DFT results

Formula  Case  Theory  Remark  Segregation energy relative to the middle of the film (negative if favorable) [eV per N]
free-standing (-111) slab of monoclinic (P21/c) HfO2 with 6 cation layers  bare, doped with 1 N for O and 1 F for O per 44 Å² cell, dopants in the second cation layer  one-shot HSE06 on r2SCAN+rVV10 orbitals and geometries  the same calculation in r2SCAN+rVV10 missed its lab check  -0.127
free-standing (101) slab of tetragonal (P42/nmc) Hf0.5Zr0.5O2 with 6 cation layers  indexed on a 3.6 × 3.6 × 5.2 Å cell, Hf and Zr in alternate planes, bare, doped with 2 N for O and 1 O vacancy per 45 Å² cell, dopants in the second cation layer  one-shot HSE06 on r2SCAN+rVV10 orbitals and geometries  the same calculation in r2SCAN+rVV10 missed its lab check; the doped film is only metastable; the doped film is only metastable with the dopants in the middle  -0.576